DFT results

[DFT (r2SCAN)] Pt8SeS7 (P1): mixing energy relative to PtS and PtSe in the P42/m structure = 6.358 meV per atom